Computed values

When 2H-MoS2 (P63/mmc) with Os on 4.17% of the Mo sites (7.7×10²⁰ cm⁻³) (bulk layered crystal, periodic array of neutral dopants, at the undoped r2SCAN+rVV10 lattice, site symmetry mm2, no spin-orbit coupling) is calculated with TASK on r2SCAN+rVV10 geometries (remark: not checked against measurements), the theoretical mean position of the second-lowest impurity band in the band gap with respect to the valence band top is 1.22 eV, the theoretical lower edge of the second-lowest in-gap impurity band relative to the valence band maximum is 1.02 eV, the theoretical top of the second-lowest impurity band in the gap above the valence band edge is 1.33 eV, the filling of the second-lowest impurity band in the gap is 0.0 %, the Os-projected weight of the second-lowest impurity band within the bandgap is 24 % and the Os neighbor projection of the second-lowest in-gap impurity band is 11 %.
We ran RPBE//rev-vdW-DF2 on CO2 adsorbed on Si-terminated Mo3Si(110) precovered with 17.0 O per nm² (1.35 nm² cell) (remark: the same calculation in rev-vdW-DF2 missed its lab check on clean surfaces; the surface itself rearranges; the layer rearranges into a lower form than its reference; an adsorbed state may be short-lived; the layer has a lower arrangement that the search missed; the search may have missed a lower arrangement of the layer; may include a further rebuilding of the surface) and found that its adsorption energy, with more negative values meaning stronger binding is 0.08 eV.
We ran r2SCAN+rVV10//rev-vdW-DF2 on the sublimation Ga2(C2H6NO)2(Et)4(s) → Ga2(C2H6NO)2(Et)4(g) (C2H6NO has SMILES NCC[O-]) (molecular crystal, space group P21/c, Z = 2 in the primitive cell, hypothetical structure based on the Al analogue) (remark: the same calculation in rev-vdW-DF2 missed its lab check on differences between like compounds; the molecule's bonding changes as it leaves the crystal) and found that its electronic sublimation energy (no vibrational corrections) is 133.5 kJ mol⁻¹ and its molar enthalpy of sublimation at T = 298 K is 129.2 kJ mol⁻¹.
When an O atom (bonded to 1 In and 3 Zn; 3.98 Å from the defect) at interstitial H (charge -1; as a hydroxyl; nearest metals Zn at 2.5 Å, Zn at 2.6 Å, Zn at 2.7 Å, Zn at 2.7 Å and In at 2.9 Å) in amorphous InZnO_x (In/Zn = 1/3) is calculated with DFT-r2SCAN (remark: such values missed their lab check; a learned potential made the glass; it may ionize in a larger cell; metals trap two of the electrons, and in HSE06 such forms are almost never as stable as charge +1; includes a lasting rearrangement of the glass), the ¹⁷O NMR quadrupolar coupling parameter C_Q is -2.11 MHz and the EFG tensor asymmetry is 0.54.
We ran r2SCAN-D4/SMD//B3LYP-D4 on the attack of aqueous F⁻, accompanied by NH4⁺, on SiGe (modeled by the SiH2(GeH3)-GeH3 cluster) with rupture of the Si–Ge bond (reactants plus 3 explicit H2O, preformed etchant complex conc. 1 M, associative mechanism) (remark: this method missed its lab check) and found that its Gibbs free energy of the reactant complex relative to the separated reactants at 25 °C is 27.6 kJ mol⁻¹, its Gibbs free energy of the first transition state (Si-F bond formation) relative to the separated reactants at 25 °C is 70.3 kJ mol⁻¹, its ΔG of the first intermediate (adduct) vs. separated reactants at 25 °C is 52.2 kJ mol⁻¹, its free energy of intermediate 2, with the bond cleaved and a new group on the centre, relative to the isolated reactants at 25 °C is 76.1 kJ mol⁻¹, its INT3 free energy at 25 °C referenced to infinitely separated reactants (after bond scission, with a new group on the reaction center) is 81.5 kJ mol⁻¹ and its TS4 Gibbs energy ΔG referenced to the separate reactants at 25 °C (transfer of hydrogen) is 83.9 kJ mol⁻¹.
When an O atom (bonded to 1 In and 2 Ga; 2.31 Å from the defect) at an O vacancy holding two H (charge 0; as two H on metals; the missing O was bonded to 1 In and 2 Ga; nearest metals Ga at 1.6 Å, Ga at 2.1 Å, In at 2.4 Å, Ga at 3.2 Å and Ga at 3.6 Å) in amorphous InGaO_x (In/Ga = 1/5) is calculated with HSE06 on r2SCAN geometries (remark: such values missed their lab check; a learned potential made the glass), the ¹⁷O NMR quadrupolar coupling parameter C_Q is 5.12 MHz.
We ran r2SCAN molecular dynamics on one impact of a neutral 50 eV Ar atom on reconstructed a-Al2O3 surface with F (0° incidence (along the normal), aimed 0.1 Å from the top Al atom, passing an F 1.3 Å above the top at 0.84 Å and an Al at the top at 0.10 Å, slab temperature 0 K, depths from the uppermost host atom, positive into the slab) (remark: one trajectory, not a mean; a learned potential made the glass) and found that its instantaneous penetration depth of the projectile at 0.8 fs is -4.44 Å, its instantaneous penetration depth of the projectile at 5 fs is -3.79 Å, its instantaneous penetration depth of the projectile at 9.2 fs is -3.14 Å, its instantaneous penetration depth of the projectile at 13.4 fs is -2.52 Å, its instantaneous penetration depth of the projectile at 19 fs is -1.84 Å and its instantaneous penetration depth of the projectile at 25.6 fs is -1.26 Å.
When an O atom (bonded to 3 Ga; to 3 Ga and 1 Zn without the defect; 3.39 Å from the defect) at interstitial H (charge -1; as a hydroxyl; nearest metals In at 2.6 Å, Ga at 2.6 Å, In at 2.7 Å, Ga at 2.8 Å and In at 2.8 Å) in a-In–Ga–Zn–O with cation ratio In:Ga:Zn = 2:3:1 is calculated with DFT-r2SCAN (remark: such values missed their lab check; a learned potential made the glass; metals trap two of the electrons, and in HSE06 such forms are almost never as stable as charge +1; includes a lasting rearrangement of the glass), the ¹⁷O NMR quadrupolar coupling parameter C_Q is 4.71 MHz and the EFG tensor asymmetry is 0.47.